Calculated properties

compound; symmetry; system; observed; theory; remark; surface formation energy [J m-2]
MgHg2; I4/mmm; (100) surface, 9.5 Å film; -; PBEsol; -; 0.66
Al; Fm-3m; (110) surface, 5.7 Å film; Al (fcc, Fm-3m): mean surface energy 1.1 J/m²; PBE+D3(BJ); -; 1.31
trigonal In3 P1 Sb2(11-20) slab; P3m1, no. 156; 4.5 Å thick film; -; PET-OMAD-S (machine-learned potential); -; 0.38
rhombohedral ordered PbS0.5Se0.5(11-20) slab; R-3m, no. 166; 8.5 Å thick film; -; PBEsol; -; 0.35
2H-CuInO2(11-20) slab; P63/mmc, no. 194; 5.0 Å thick film; -; PBEsol; -; 0.98
orthorhombic Co1 Fe3(010) slab; Cmmm, no. 65; 4.0 Å thick film; -; r2SCAN; doubtful: it includes the strain energy of another functional's geometry; 2.54
marcasite-type RuP2(100) slab; Pnnm, no. 58; 7.7 Å thick film; -; CHGNet 0.3.0 (machine-learned potential); -; 1.12
LiCl; P63mc; (11-20) surface, 9.8 Å film; -; PET-MAD-S 1.6 (machine-learned potential); -; 0.24